Computed values

Within SOGGA, Pb<sub>4</sub>SnSe<sub>3</sub>TeS [Pm] is found to have an excess enthalpy over a mechanical mixture of R3m Pb<sub>4</sub>SnSe<sub>3</sub>Te<sub>2</sub> and R3m Pb<sub>4</sub>SnSe<sub>3</sub>S<sub>2</sub> of 20.06 meV per atom. Within HSE06, Pb<sub>8</sub>Sn<sub>2</sub>Se<sub>6</sub>TeS<sub>3</sub> [Pm] (remark: doubtful: it includes the strain energy of another functional's geometry) is found to have an excess enthalpy over a mechanical mixture of R3m Pb<sub>4</sub>SnSe<sub>3</sub>Te<sub>2</sub> and R3m Pb<sub>4</sub>SnSe<sub>3</sub>S<sub>2</sub> of 8.755 meV per atom. Pb<sub>8</sub>Sn<sub>2</sub>Se<sub>6</sub>Te<sub>3</sub>S [Pm] was studied in r2SCAN (remark: doubtful: it includes the strain energy of another functional's geometry), where its excess enthalpy over a mechanical mixture of R3m Pb<sub>4</sub>SnSe<sub>3</sub>Te<sub>2</sub> and R3m Pb<sub>4</sub>SnSe<sub>3</sub>S<sub>2</sub> equals 7.047 meV per atom.